Computed values

[r2SCAN] Sc3NiRh2In3 (space group P-62m): reflectance dip wavelength = 670 nm, reflectivity at the dip = 47 %
[r2SCAN] cubic Cu₃Ga₇ (space group Im-3m): reflectance dip wavelength = 510 nm, reflectivity at the dip = 75 %
[r2SCAN] monoclinic La₂AuGe₃ (space group C2/m): reflectance dip wavelength = 500 nm, reflectivity at the dip = 45 %
[r2SCAN] tetragonal ordered Hf₀.₅Zr₂.₅Ru₂ (space group P4/mmm): reflectance dip wavelength = 390 nm, reflectivity at the dip = 48 %
[r2SCAN] orthorhombic La₅N₄F (space group Immm): reflectance dip wavelength = 660 nm, reflectivity at the dip = 4 %
[r2SCAN] rhombohedral Y₈CSe₄S₃ (space group R-3m): reflectance dip wavelength = 400 nm, reflectivity at the dip = 14 %
[r2SCAN] ScHfGe (space group P4/nmm): reflectance dip wavelength = 690 nm, reflectivity at the dip = 45 %
[r2SCAN] Sc (space group Fm-3m): reflectance dip wavelength = 410 nm, reflectivity at the dip = 38 %
[r2SCAN] hexagonal Th₂IrAs₂ (space group P6₃/mmc): reflectance dip wavelength = 480 nm, reflectivity at the dip = 35 %
[r2SCAN] Ba4Pd3Ge (space group Pmm2): reflectance dip wavelength = 470 nm, reflectivity at the dip = 40 %
[r2SCAN] monoclinic Rh₆Pt (space group C2/m): reflectance dip wavelength = 400 nm, reflectivity at the dip = 75 %
[r2SCAN] monoclinic Sr₂CuAu (space group P2₁/m): reflectance dip wavelength = 650 nm, reflectivity at the dip = 51 %